Relaxed structures from a DFT study of Cu substituting for Co at the coincidence interface of Si-terminated CoSi2(111) with bcc Ta(110)

They can include metastable forms and reference structures, such as a clean host or a free molecule. Learned potentials proposed many of the starting structures, and made any amorphous part.

A periodic cell (Co39CuSi80Ta64), relaxed in r2SCAN with the first 46 atoms held:
184
Lattice="-7.5171 6.51 0 -11.2757 -6.51 0 -0.9638 0.3663 21.6601" pbc="T T T"
Co -14.222 -3.535 0.444
Co -8.584 -0.28 0.444
Si -12.315 -4.67 0.644
Si -6.677 -1.415 0.644
Si -8.768 -4.629 0.677
Si -3.13 -1.374 0.677
Si -12.531 1.862 0.696
Si -6.893 5.117 0.696
Si -10.67 -1.389 0.8
Si -14.338 -1.29 0.833
Si -5.032 1.866 0.8
Si -8.7 1.965 0.833
Ta -9.664 -2.753 18.799
Ta -4.026 0.502 18.799
Ta -12.078 1.443 18.819
Ta -6.44 4.698 18.819
Ta -12.563 -4.245 18.931
Ta -6.924 -0.99 18.931
Ta -17.401 0.978 18.903
Ta -14.606 2.638 18.903
Ta -11.763 4.233 18.903
Ta -8.968 5.893 18.903
Ta -15.198 -3.142 18.991
Ta -12.2 -1.425 18.959
Ta -14.822 -0.315 18.952
Ta -9.559 0.113 18.991
Ta -6.562 1.83 18.959
Ta -9.183 2.94 18.952
Si -11.538 -5.493 20.914
Si -13.61 -2.161 20.919
Si -5.9 -2.238 20.914
Si -7.972 1.094 20.919
Si -15.421 1.192 20.938
Si -9.783 4.447 20.938
Si -9.727 -1.806 21.067
Si -11.273 0.977 21.098
Si -4.089 1.449 21.067
Si -5.635 4.232 21.098
Co -11.519 -3.186 21.329
Co -5.881 0.069 21.329
Co -7.893 -3.146 21.434
Co -13.409 0.112 21.387
Co -2.255 0.109 21.434
Co -7.771 3.367 21.387
Co -17.198 -0.037 21.517
Co -11.56 3.218 21.517
Si -10.678 -3.491 2.185
Si -6.954 -3.495 2.168
Si -16.329 -0.258 2.222
Si -12.578 -0.223 2.23
Si -5.039 -0.229 2.183
Si -1.317 -0.239 2.172
Si -10.706 3.008 2.219
Si -6.942 3.03 2.232
Si -14.582 -3.424 2.571
Si -8.956 -0.171 2.566
Co -8.835 -4.579 2.945
Co -12.621 -4.521 2.876
Co -6.985 -1.262 2.857
Co -3.203 -1.313 2.953
Co -12.614 1.943 2.963
Co -6.972 5.194 2.958
Co -14.462 -1.255 3.117
Co -10.787 -1.349 3.064
Co -5.137 1.914 3.062
Co -8.847 2.009 3.094
Si -10.736 -5.656 3.711
Si -5.103 -2.395 3.719
Si -8.833 -2.419 3.753
Si -3.202 0.84 3.783
Si -14.475 0.899 3.828
Si -6.989 0.879 3.84
Si -8.845 4.16 3.818
Si -12.618 -2.389 3.896
Si -10.773 0.895 3.851
Si -5.128 4.154 3.851
Si -12.625 -4.574 5.232
Si -6.985 -1.29 5.204
Si -8.82 -4.589 5.254
Si -10.759 -1.284 5.347
Si -3.206 -1.317 5.271
Si -12.632 1.936 5.293
Si -5.132 1.988 5.345
Si -6.99 5.181 5.286
Si -14.487 -1.287 5.4
Si -8.89 1.987 5.371
Co -10.759 -5.683 5.995
Co -8.802 -2.354 6.035
Co -5.136 -2.411 6.018
Co -7.027 0.867 6.131
Co -3.202 0.899 6.096
Co -8.869 4.152 6.142
Co -12.611 -2.435 6.232
Co -14.491 0.882 6.159
Co -10.761 0.873 6.157
Co -5.11 4.145 6.158
Si -10.64 -3.515 6.547
Si -5.096 -0.231 6.551
Si -14.549 -3.454 6.928
Si -7.013 -3.467 6.882
Si -16.407 -0.177 6.889
Si -12.632 -0.205 6.943
Si -8.9 -0.21 6.898
Si -1.357 -0.208 6.877
Si -10.768 3.064 6.864
Si -7 3.06 6.901
Si -10.846 -5.664 8.281
Si -5.214 -2.477 8.294
Si -8.884 -2.318 8.302
Si -14.542 0.944 8.425
Si -10.783 0.901 8.427
Si -7.204 0.948 8.372
Si -3.182 0.967 8.363
Si -8.898 4.186 8.404
Si -5.147 4.185 8.424
Si -12.869 -2.296 8.461
Co -10.954 -3.422 8.682
Cu -5.256 -0.22 8.805
Co -10.827 3.164 9.218
Co -12.626 -0.205 9.341
Co -16.473 -0.051 9.264
Co -6.99 3.044 9.285
Co -14.63 -3.417 9.442
Co -7.096 -3.441 9.389
Co -8.955 -0.169 9.406
Co -1.429 -0.193 9.386
Si -9.234 -4.316 9.68
Si -10.775 -1.521 9.704
Si -3.454 -1.144 9.691
Si -5.161 1.777 9.728
Si -8.967 2.122 9.845
Si -6.962 5.208 9.837
Si -12.527 -4.424 9.869
Si -6.939 -1.192 9.921
Si -14.617 -1.106 9.863
Si -12.603 1.961 9.854
Ta -10.962 -3.453 11.795
Ta -13.597 -2.353 11.849
Ta -5.317 -0.203 11.825
Ta -18.847 0.223 11.822
Ta -2.676 1.341 11.826
Ta -13.225 3.48 11.842
Ta -8.341 -1.923 11.855
Ta -16.271 -1.071 11.879
Ta -13.436 0.534 11.882
Ta -7.964 0.899 11.859
Ta -10.633 2.207 11.879
Ta -7.792 3.771 11.876
Ta -10.863 -0.571 11.971
Ta -15.962 1.722 11.962
Ta -5.222 2.657 12.003
Ta -10.31 4.988 12.008
Ta -12.485 -4.314 14.193
Ta -9.671 -2.685 14.219
Ta -12.266 -1.471 14.236
Ta -6.849 -1.059 14.208
Ta -4.027 0.569 14.223
Ta -17.429 0.964 14.217
Ta -12.024 1.371 14.244
Ta -14.595 2.612 14.237
Ta -11.797 4.216 14.239
Ta -6.383 4.624 14.243
Ta -8.944 5.873 14.243
Ta -15.05 -3.091 14.261
Ta -14.845 -0.257 14.251
Ta -9.42 0.163 14.257
Ta -6.63 1.777 14.253
Ta -9.205 2.997 14.253
Ta -11.108 -3.503 16.527
Ta -8.258 -1.868 16.547
Ta -5.468 -0.249 16.532
Ta -18.829 0.169 16.534
Ta -2.617 1.39 16.547
Ta -16.018 1.795 16.542
Ta -13.196 3.422 16.54
Ta -10.377 5.051 16.544
Ta -13.674 -2.281 16.59
Ta -16.246 -1.053 16.564
Ta -10.857 -0.655 16.567
Ta -13.449 0.553 16.551
Ta -8.038 0.971 16.592
Ta -10.61 2.202 16.565
Ta -5.216 2.6 16.57
Ta -7.806 3.806 16.552

A periodic cell (Co39CuSi80Ta64), relaxed in r2SCAN with the first 46 atoms held:
184
Lattice="-7.5171 6.51 0 -11.2757 -6.51 0 -0.9638 0.3663 21.6601" pbc="T T T"
Co -14.222 -3.535 0.444
Co -8.584 -0.28 0.444
Si -12.315 -4.67 0.644
Si -6.677 -1.415 0.644
Si -8.768 -4.629 0.677
Si -3.13 -1.374 0.677
Si -12.531 1.862 0.696
Si -6.893 5.117 0.696
Si -10.67 -1.389 0.8
Si -14.338 -1.29 0.833
Si -5.032 1.866 0.8
Si -8.7 1.965 0.833
Ta -9.664 -2.753 18.799
Ta -4.026 0.502 18.799
Ta -12.078 1.443 18.819
Ta -6.44 4.698 18.819
Ta -12.563 -4.245 18.931
Ta -6.924 -0.99 18.931
Ta -17.401 0.978 18.903
Ta -14.606 2.638 18.903
Ta -11.763 4.233 18.903
Ta -8.968 5.893 18.903
Ta -15.198 -3.142 18.991
Ta -12.2 -1.425 18.959
Ta -14.822 -0.315 18.952
Ta -9.559 0.113 18.991
Ta -6.562 1.83 18.959
Ta -9.183 2.94 18.952
Si -11.538 -5.493 20.914
Si -13.61 -2.161 20.919
Si -5.9 -2.238 20.914
Si -7.972 1.094 20.919
Si -15.421 1.192 20.938
Si -9.783 4.447 20.938
Si -9.727 -1.806 21.067
Si -11.273 0.977 21.098
Si -4.089 1.449 21.067
Si -5.635 4.232 21.098
Co -11.519 -3.186 21.329
Co -5.881 0.069 21.329
Co -7.893 -3.146 21.434
Co -13.409 0.112 21.387
Co -2.255 0.109 21.434
Co -7.771 3.367 21.387
Co -17.198 -0.037 21.517
Co -11.56 3.218 21.517
Si -10.685 -3.495 2.191
Si -6.953 -3.493 2.165
Si -16.328 -0.263 2.223
Si -12.578 -0.213 2.237
Si -5.039 -0.229 2.17
Si -1.314 -0.243 2.167
Si -10.702 3.007 2.212
Si -6.936 3.026 2.226
Si -14.576 -3.417 2.57
Si -8.954 -0.175 2.568
Co -8.834 -4.581 2.94
Co -12.629 -4.537 2.904
Co -6.973 -1.266 2.868
Co -3.203 -1.312 2.936
Co -12.61 1.963 2.984
Co -6.974 5.187 2.966
Co -10.792 -1.353 3.069
Co -14.456 -1.25 3.123
Co -5.128 1.913 3.064
Co -8.846 2.009 3.096
Si -10.727 -5.659 3.712
Si -8.832 -2.421 3.748
Si -5.105 -2.384 3.755
Si -3.216 0.838 3.809
Si -14.472 0.903 3.832
Si -6.985 0.879 3.838
Si -8.844 4.153 3.823
Si -5.122 4.155 3.846
Si -12.621 -2.394 3.911
Si -10.774 0.888 3.853
Si -8.81 -4.587 5.249
Si -6.985 -1.279 5.207
Si -3.218 -1.319 5.17
Si -12.642 -4.586 5.261
Si -12.628 1.969 5.312
Si -5.129 1.979 5.334
Si -6.987 5.177 5.285
Si -14.484 -1.279 5.407
Si -10.768 -1.304 5.355
Si -8.9 1.99 5.363
Co -10.732 -5.672 5.991
Co -8.792 -2.36 6.027
Co -5.111 -2.344 6.118
Co -7.053 0.887 6.127
Co -10.768 0.845 6.16
Co -3.243 0.839 6.183
Co -14.474 0.899 6.166
Co -5.112 4.14 6.151
Co -8.902 4.163 6.185
Co -12.628 -2.464 6.265
Si -10.629 -3.511 6.563
Si -5.222 -0.161 6.68
Si -1.266 -0.169 6.816
Si -14.568 -3.46 6.942
Si -7.014 -3.461 6.886
Si -16.39 -0.17 6.882
Si -12.636 -0.224 6.944
Si -8.899 -0.221 6.891
Si -10.777 2.958 6.853
Si -6.985 3.049 6.908
Cu -3.255 -1.255 7.647
Si -10.874 -5.682 8.307
Si -8.906 -2.332 8.293
Si -7.068 0.854 8.347
Si -5.317 -2.426 8.389
Si -10.758 0.905 8.435
Si -14.546 0.972 8.437
Si -8.71 4.094 8.45
Si -5.132 4.203 8.414
Si -12.911 -2.301 8.504
Si -3.17 1.05 8.451
Co -11.003 -3.438 8.695
Co -16.49 -0.04 9.244
Co -12.609 -0.173 9.322
Co -6.852 2.943 9.331
Co -10.795 3.333 9.252
Co -7.11 -3.412 9.415
Co -1.531 -0.312 9.425
Co -8.901 -0.177 9.358
Co -14.714 -3.425 9.504
Si -9.25 -4.305 9.682
Si -10.763 -1.518 9.694
Si -5.154 1.345 9.772
Si -12.565 1.999 9.835
Si -8.954 2.107 9.823
Si -6.935 5.172 9.848
Si -12.556 -4.474 9.876
Si -14.615 -1.071 9.869
Si -6.755 -1.08 9.894
Si -3.965 -0.886 9.883
Ta -10.964 -3.452 11.774
Ta -8.311 -1.913 11.787
Ta -18.846 0.211 11.816
Ta -7.973 0.906 11.841
Ta -2.679 1.336 11.848
Ta -13.213 3.481 11.844
Ta -13.6 -2.351 11.85
Ta -16.26 -1.083 11.873
Ta -13.416 0.55 11.874
Ta -15.947 1.727 11.947
Ta -10.626 2.222 11.88
Ta -5.237 2.653 11.929
Ta -7.802 3.76 11.86
Ta -10.84 -0.565 11.959
Ta -5.369 -0.201 11.966
Ta -10.296 4.975 11.969
Ta -12.476 -4.308 14.181
Ta -15.058 -3.095 14.237
Ta -9.663 -2.682 14.195
Ta -12.26 -1.47 14.225
Ta -6.867 -1.068 14.238
Ta -14.841 -0.259 14.24
Ta -17.426 0.963 14.198
Ta -12.019 1.372 14.239
Ta -6.623 1.781 14.245
Ta -14.591 2.609 14.229
Ta -9.2 2.999 14.242
Ta -11.785 4.222 14.246
Ta -6.378 4.62 14.226
Ta -8.943 5.868 14.229
Ta -9.42 0.166 14.25
Ta -4.01 0.578 14.254
Ta -11.105 -3.501 16.518
Ta -8.263 -1.873 16.544
Ta -5.468 -0.248 16.541
Ta -18.825 0.17 16.526
Ta -13.448 0.551 16.547
Ta -2.609 1.394 16.547
Ta -16.02 1.79 16.532
Ta -13.196 3.421 16.54
Ta -7.801 3.806 16.544
Ta -10.369 5.051 16.549
Ta -13.673 -2.279 16.584
Ta -16.244 -1.054 16.556
Ta -10.859 -0.656 16.56
Ta -8.037 0.972 16.589
Ta -10.61 2.203 16.562
Ta -5.213 2.605 16.568

A slab (Co39CuSi80Ta64), relaxed in r2SCAN with the first 46 atoms held:
184
Lattice="-7.5171 6.51 0 -11.2757 -6.51 0 0 0 32.52" pbc="T T F"
Ta -9.664 -2.753 13.342
Ta -4.026 0.502 13.342
Ta -9.884 -5.532 13.446
Ta -7.089 -3.872 13.446
Ta -4.246 -2.277 13.446
Ta -1.451 -0.617 13.446
Ta -12.078 1.443 13.362
Ta -6.44 4.698 13.362
Ta -12.563 -4.245 13.474
Ta -12.2 -1.425 13.501
Ta -6.924 -0.99 13.474
Ta -14.822 -0.315 13.495
Ta -9.559 0.113 13.534
Ta -6.562 1.83 13.501
Ta -9.183 2.94 13.495
Ta -3.922 3.368 13.534
Si -11.538 -5.493 15.456
Si -13.61 -2.161 15.462
Si -5.9 -2.238 15.456
Si -7.972 1.094 15.462
Si -15.421 1.192 15.481
Si -9.783 4.447 15.481
Si -9.727 -1.806 15.61
Si -11.273 0.977 15.641
Si -4.089 1.449 15.61
Si -5.635 4.232 15.641
Co -11.519 -3.186 15.871
Co -13.409 0.112 15.93
Co -5.881 0.069 15.871
Co -7.771 3.367 15.93
Co -7.893 -3.146 15.977
Co -2.255 0.109 15.977
Co -17.198 -0.037 16.06
Co -11.56 3.218 16.06
Co -9.548 0.086 16.647
Co -3.91 3.341 16.647
Si -13.279 -4.304 16.847
Si -7.641 -1.049 16.847
Si -9.732 -4.263 16.88
Si -4.094 -1.008 16.88
Si -13.495 2.228 16.899
Si -7.856 5.483 16.899
Si -11.634 -1.023 17.003
Si -15.302 -0.924 17.036
Si -5.996 2.232 17.003
Si -9.663 2.331 17.036
Ta -11.328 -6.341 6.5
Ta -8.504 -4.713 6.5
Ta -11.089 -3.485 6.502
Ta -5.691 -3.085 6.5
Ta -13.674 -2.271 6.51
Ta -8.273 -1.862 6.5
Ta -2.866 -1.458 6.5
Ta -16.259 -1.053 6.503
Ta -10.856 -0.642 6.509
Ta -5.451 -0.23 6.502
Ta -13.435 0.574 6.503
Ta -8.036 0.985 6.51
Ta -2.635 1.392 6.5
Ta -10.621 2.201 6.504
Ta -5.218 2.613 6.509
Ta -7.798 3.829 6.503
Ta -9.916 -5.527 8.751
Ta -12.503 -4.304 8.758
Ta -7.096 -3.9 8.752
Ta -15.085 -3.084 8.772
Ta -9.684 -2.675 8.755
Ta -4.278 -2.272 8.751
Ta -12.268 -1.459 8.771
Ta -6.865 -1.049 8.758
Ta -1.458 -0.645 8.752
Ta -14.851 -0.242 8.763
Ta -9.447 0.171 8.772
Ta -4.046 0.581 8.755
Ta -12.029 1.385 8.759
Ta -6.63 1.796 8.771
Ta -9.213 3.013 8.763
Ta -6.391 4.64 8.759
Ta -11.319 -6.34 11.082
Ta -8.505 -4.71 11.08
Ta -11.115 -3.497 11.081
Ta -5.681 -3.085 11.081
Ta -13.685 -2.274 11.136
Ta -8.262 -1.864 11.09
Ta -2.867 -1.456 11.08
Ta -16.25 -1.046 11.1
Ta -10.862 -0.647 11.105
Ta -5.476 -0.241 11.081
Ta -13.451 0.56 11.088
Ta -8.047 0.981 11.135
Ta -2.625 1.391 11.09
Ta -10.612 2.209 11.1
Ta -5.225 2.609 11.105
Ta -7.814 3.815 11.088
Si -11.635 -3.129 18.398
Si -7.907 -3.134 18.381
Si -17.289 0.111 18.429
Si -13.525 0.141 18.441
Si -5.991 0.125 18.397
Si -2.266 0.12 18.38
Si -11.649 3.369 18.429
Si -7.886 3.395 18.443
Si -9.876 0.183 18.777
Si -4.24 3.433 18.778
Co -13.564 -4.183 19.087
Co -9.795 -4.217 19.15
Co -4.149 -0.96 19.148
Co -7.924 -0.924 19.084
Co -13.559 2.314 19.165
Co -7.921 5.567 19.165
Co -11.72 -0.986 19.257
Co -15.414 -0.892 19.294
Co -6.08 2.265 19.262
Co -9.776 2.369 19.301
Si -11.685 -5.286 19.963
Si -9.784 -2.066 19.982
Si -13.557 -2.045 20.048
Si -6.046 -2.027 19.95
Si -11.713 1.249 20.028
Si -4.147 1.187 20
Si -15.433 1.268 19.995
Si -9.791 4.524 20.02
Si -6.076 4.502 20.032
Si -7.92 1.211 20.052
Si -13.553 -4.201 21.471
Si -9.806 -4.205 21.496
Si -7.916 -0.946 21.48
Si -4.159 -0.944 21.483
Si -13.564 2.317 21.514
Si -7.924 5.569 21.504
Si -11.691 -0.954 21.564
Si -15.443 -0.942 21.588
Si -9.805 2.332 21.597
Si -6.044 2.294 21.571
Co -6.04 -2.014 22.243
Co -11.693 -5.281 22.263
Co -13.567 -2.055 22.317
Co -9.787 -2.032 22.261
Co -15.442 1.239 22.285
Co -11.691 1.221 22.304
Co -7.931 1.207 22.318
Co -4.138 1.22 22.293
Co -9.804 4.514 22.319
Co -6.057 4.476 22.307
Si -11.667 -3.109 23.075
Si -7.918 -3.104 23.061
Si -17.324 0.149 23.069
Si -13.57 0.136 23.078
Si -9.81 0.128 23.094
Si -6.04 0.143 23.077
Si -2.277 0.155 23.06
Si -11.696 3.399 23.072
Si -7.929 3.386 23.093
Si -4.175 3.392 23.098
Si -11.659 -5.268 24.573
Si -13.566 -2.034 24.605
Si -9.799 -2.037 24.574
Si -6.04 -2.026 24.562
Si -15.442 1.228 24.591
Si -11.685 1.223 24.606
Si -7.93 1.217 24.616
Si -4.185 1.24 24.591
Si -9.809 4.459 24.606
Si -6.047 4.476 24.604
Co -7.908 -3.105 25.344
Co -11.673 -3.128 25.366
Co -13.57 0.14 25.361
Co -9.812 0.119 25.382
Co -6.034 0.148 25.367
Co -17.33 0.154 25.36
Co -11.676 3.398 25.364
Co -7.951 3.399 25.383
Co -4.177 3.381 25.387
Cu -2.281 0.149 25.564
Si -9.778 -4.182 26.013
Si -11.694 -0.958 26.024
Si -15.451 -0.948 26.016
Si -7.917 -0.946 26.031
Si -13.561 2.315 26.012
Si -9.813 2.279 26.032
Si -6.075 2.32 26.026
Si -13.559 -4.076 26.127
Si -4.269 -1.004 26.109
Si -7.818 5.509 26.113

A slab (Co39CuSi80Ta64), relaxed in r2SCAN with the first 46 atoms held:
184
Lattice="-7.5171 6.51 0 -11.2757 -6.51 0 0 0 32.52" pbc="T T F"
Ta -9.664 -2.753 13.342
Ta -4.026 0.502 13.342
Ta -9.884 -5.532 13.446
Ta -7.089 -3.872 13.446
Ta -4.246 -2.277 13.446
Ta -1.451 -0.617 13.446
Ta -12.078 1.443 13.362
Ta -6.44 4.698 13.362
Ta -12.563 -4.245 13.474
Ta -12.2 -1.425 13.501
Ta -6.924 -0.99 13.474
Ta -14.822 -0.315 13.495
Ta -9.559 0.113 13.534
Ta -6.562 1.83 13.501
Ta -9.183 2.94 13.495
Ta -3.922 3.368 13.534
Si -11.538 -5.493 15.456
Si -13.61 -2.161 15.462
Si -5.9 -2.238 15.456
Si -7.972 1.094 15.462
Si -15.421 1.192 15.481
Si -9.783 4.447 15.481
Si -9.727 -1.806 15.61
Si -11.273 0.977 15.641
Si -4.089 1.449 15.61
Si -5.635 4.232 15.641
Co -11.519 -3.186 15.871
Co -13.409 0.112 15.93
Co -5.881 0.069 15.871
Co -7.771 3.367 15.93
Co -7.893 -3.146 15.977
Co -2.255 0.109 15.977
Co -17.198 -0.037 16.06
Co -11.56 3.218 16.06
Co -9.548 0.086 16.647
Co -3.91 3.341 16.647
Si -13.279 -4.304 16.847
Si -7.641 -1.049 16.847
Si -9.732 -4.263 16.88
Si -4.094 -1.008 16.88
Si -13.495 2.228 16.899
Si -7.856 5.483 16.899
Si -11.634 -1.023 17.003
Si -15.302 -0.924 17.036
Si -5.996 2.232 17.003
Si -9.663 2.331 17.036
Cu -1.467 -0.628 4.6
Ta -11.256 -6.298 6.503
Ta -8.496 -4.705 6.503
Ta -11.085 -3.477 6.489
Ta -5.7 -3.094 6.502
Ta -13.68 -2.282 6.504
Ta -8.272 -1.849 6.507
Ta -2.935 -1.503 6.502
Ta -16.25 -1.053 6.483
Ta -10.855 -0.643 6.514
Ta -5.459 -0.231 6.482
Ta -13.435 0.56 6.511
Ta -8.03 0.995 6.504
Ta -2.603 1.344 6.451
Ta -10.627 2.193 6.491
Ta -5.22 2.614 6.495
Ta -7.828 3.876 6.453
Ta -12.503 -4.31 8.747
Ta -1.458 -0.645 8.74
Ta -4.044 0.578 8.738
Ta -6.393 4.642 8.741
Ta -9.895 -5.517 8.785
Ta -7.096 -3.9 8.762
Ta -15.089 -3.089 8.758
Ta -9.684 -2.672 8.761
Ta -4.298 -2.283 8.785
Ta -12.271 -1.463 8.772
Ta -6.864 -1.044 8.764
Ta -14.851 -0.248 8.768
Ta -9.443 0.175 8.774
Ta -12.029 1.381 8.766
Ta -6.625 1.8 8.756
Ta -9.214 3.019 8.752
Ta -11.322 -6.341 11.084
Ta -8.502 -4.71 11.085
Ta -11.119 -3.497 11.081
Ta -5.683 -3.087 11.086
Ta -13.687 -2.281 11.132
Ta -8.264 -1.858 11.091
Ta -2.862 -1.455 11.081
Ta -16.252 -1.047 11.101
Ta -10.862 -0.647 11.106
Ta -5.472 -0.241 11.081
Ta -13.449 0.553 11.089
Ta -8.044 0.986 11.132
Ta -2.625 1.385 11.084
Ta -10.609 2.208 11.1
Ta -5.225 2.608 11.098
Ta -7.814 3.821 11.082
Si -11.635 -3.127 18.398
Si -7.91 -3.132 18.382
Si -17.288 0.111 18.428
Si -13.525 0.143 18.44
Si -5.991 0.126 18.396
Si -2.265 0.121 18.375
Si -11.65 3.372 18.427
Si -7.885 3.395 18.444
Si -9.876 0.192 18.776
Si -4.237 3.433 18.777
Co -13.561 -4.182 19.091
Co -4.148 -0.958 19.149
Co -7.925 -0.92 19.082
Co -9.797 -4.217 19.154
Co -13.56 2.317 19.163
Co -7.92 5.568 19.167
Co -11.719 -0.983 19.254
Co -15.413 -0.891 19.292
Co -6.077 2.266 19.265
Co -9.779 2.377 19.305
Si -6.048 -2.024 19.947
Si -11.685 -5.285 19.963
Si -9.784 -2.063 19.977
Si -13.554 -2.041 20.047
Si -4.146 1.19 20
Si -15.432 1.269 19.992
Si -11.714 1.252 20.026
Si -9.789 4.528 20.024
Si -6.075 4.505 20.03
Si -7.921 1.217 20.05
Si -13.551 -4.196 21.468
Si -9.808 -4.207 21.498
Si -7.918 -0.941 21.476
Si -4.161 -0.937 21.477
Si -13.563 2.322 21.511
Si -7.921 5.57 21.499
Si -15.442 -0.939 21.584
Si -11.69 -0.949 21.56
Si -9.804 2.346 21.599
Si -6.039 2.294 21.573
Co -6.039 -2.007 22.238
Co -11.698 -5.282 22.27
Co -13.565 -2.049 22.316
Co -9.788 -2.033 22.257
Co -15.44 1.241 22.284
Co -11.689 1.228 22.302
Co -7.933 1.213 22.318
Co -4.13 1.22 22.304
Co -9.807 4.535 22.332
Co -6.055 4.476 22.306
Si -11.663 -3.106 23.066
Si -7.917 -3.102 23.051
Si -13.567 0.143 23.069
Si -9.812 0.126 23.083
Si -17.318 0.155 23.058
Si -6.046 0.151 23.067
Si -2.275 0.164 23.08
Si -11.696 3.398 23.066
Si -7.933 3.389 23.081
Si -4.175 3.396 23.087
Si -11.709 -5.299 24.576
Si -13.569 -2.017 24.6
Si -9.806 -2.046 24.568
Si -6.048 -2.019 24.554
Si -15.445 1.227 24.589
Si -11.684 1.23 24.605
Si -7.932 1.226 24.612
Si -4.137 1.218 24.593
Si -9.817 4.538 24.61
Si -6.035 4.47 24.598
Co -7.9 -3.1 25.33
Co -13.57 0.149 25.349
Co -11.678 -3.167 25.361
Co -9.808 0.104 25.367
Co -17.355 0.161 25.352
Co -6.011 0.183 25.364
Co -4.179 3.349 25.384
Co -11.646 3.421 25.362
Co -7.994 3.428 25.375
Si -9.747 -4.171 25.995
Si -13.56 -4.059 26.041
Si -11.691 -0.975 26.009
Si -4.289 -1.003 26.018
Si -15.456 -0.949 26.008
Si -7.9 -0.938 26.013
Si -9.818 2.244 26.016
Si -13.543 2.329 25.997
Si -6.122 2.352 26.014
Si -7.818 5.514 26.014
